Simulation summary

With r²SCAN, we obtain for Pd2Si [P-62m] (Fe2P-type structure, in shear on (01-10) along [0001], other stresses relaxed) (remark: past the first instability in r2SCAN) a distance between the Pd-Pd neighbours that the load stretches most (at 18.4% shear strain) of 3.458 Å, a distance between the Pd-Pd neighbours that the load stretches most (at 19.2% shear strain) of 3.618 Å and a distance between the Pd-Pd neighbours that the load stretches most (at 21% shear strain) of 3.836 Å.